Ba3PbSbSe2Br (space group Immm) was studied in hybrid DFT (HSE06) (remark: doubtful: the cell and its end members may not have kept one structure), where its enthalpy of mixing ΔH_mix from the I4/mmm end members Ba4SbSe2Br and Pb4SbSe2Br equals 6.891 meV per atom.